4H-SiC, complex formed by a S-on-C substitution and a Ti-on-Si substitution, 4H, charge 0, spin 1, on quasi-cubic C and Si sites, C3v symmetry
functional: r2SCAN on HSE06 geometries
total net spin on carbon atoms: 0.32 electrons
total net spin on sulfur atoms: 0.12 electrons
total net spin on silicon atoms: 0.42 electrons
total net spin on titanium atoms: 1.15 electrons